## Ge9Si7 (space group Pm)
HSE results
calculated E_g^dir: 0.929 eV